First-principles data

Compound  Symmetry  System  Method  Result  measured
Zn2HfSiO6  R3  -  MACE-MPA-0 (machine-learned potential)  VRH shear modulus G 28.57 GPa; E_VRH 79.76 GPa; elastic stiffness constant C11 279.3 GPa; elastic stiffness constant C12 121.9 GPa; elastic stiffness constant C13 51.87 GPa; elastic stiffness constant C33 186.8 GPa  -
Ba3SrMo4O16  P1  -  r2SCAN  reciprocal of the direction-averaged inverse hole effective mass 3.323 m₀  -
AuVO2  R-3m  opposite spins on successive (0001) layers  PBE+D3(BJ)  calculated density 8.676 g/cm^3; mean nearest-neighbor separation 2.147 Å  -
zincblende aluminum nitride  -  (110) plane strained biaxially by -0.8%  GW (G0W0 from PBE)  theoretical band gap 4.68 eV  unstrained AlN (zincblende, F-43m): band gap = 5.34 eV